Computed values

crystal & case & method & remark & result \\
\hline
the reaction N2H4* → 2 NH2* on Ir(211) precovered with 1.6 hfac per nm² & 1.82 nm² cell, hfac: hexafluoroacetylacetonate & harmonic transition-state theory on r2SCAN+rVV10//rev-vdW-DF2 & the same calculation in rev-vdW-DF2 missed its lab check on clean surfaces' barriers & lg(k$_{fwd}$/s⁻¹) at 200 °C 10.3; lg(k$_{fwd}$/s⁻¹) at 300 °C 10.8; lg(k$_{fwd}$/s⁻¹) at 400 °C 11.2; log10 of the backward rate constant in site⁻¹ s⁻¹ at 300 °C and unit coverages -7.4 \\
elimination of one (CH$_3$)$_3$CN ligand from surface-bound Mo((CH$_3$)$_3$CN)2(N(CH$_3$)$_2$)2, leaving Mo((CH$_3$)$_3$CN)(N(CH$_3$)$_2$)2* and (CH$_3$)$_3$CN* on Mo(321) with a 5.4 Si/nm² precoverage & A = 1.67 nm² & harmonic transition-state theory on rev-vdW-DF2 & this method missed its lab check on clean surfaces' barriers; may be too fast, as any rise to the separated fragments isn't counted & lg(k$_{fwd}$/s⁻¹) at 200 °C 5.2; lg(k$_{fwd}$/s⁻¹) at 300 °C 6.7; lg(k$_{fwd}$/s⁻¹) at 400 °C 7.7; log10 γ at 300 °C, γ = reaction probability per gas-surface collision 0.0 \\